{"formula": "ruthenium monoaluminide (RuAl)", "sg": "Pm3̄m", "case": "Be diffusion by exchange with a vacancy, occupying the Ru lattice site, associated with a missing Ru atom", "xc": "r²SCAN", "Q_B(Be, TS) from Bader charge analysis [e]": 0.63, "m_Be at the TS [μB]": 0, "defect relaxation volume in the saddle-point configuration [Å³]": 0.8, "minimum Be-Al distance at the transition state [Å]": 2.57, "minimum Be-Ru distance at the transition state [Å]": 2.71}
{"formula": "titanium mononitride (TiN)", "sg": "Fm3̄m", "case": "Be diffusion by exchange with a vacancy, occupying the N lattice site, associated with a missing N atom", "xc": "r²SCAN", "Q_B(Be, TS) from Bader charge analysis [e]": -0.26, "m_Be at the TS [μB]": 0, "defect relaxation volume in the saddle-point configuration [Å³]": 9.4, "minimum Be-N distance at the transition state [Å]": 1.66}